First-principles data

r2SCAN+rVV10 predicts that K<sub>2</sub>NaTaTe<sub>4</sub> (I-42m) has a K-site V<sub>zz</sub> of -1.74 ×10²¹ V/m², a quadrupole asymmetry parameter for potassium of 0.63, an absolute value of the nuclear quadrupole coupling constant of potassium of 2.54 MHz, a highest K NQR frequency of 1.35 MHz, a Na-site V<sub>zz</sub> of -0.79 ×10²¹ V/m² and a quadrupole asymmetry parameter for sodium of 0.00.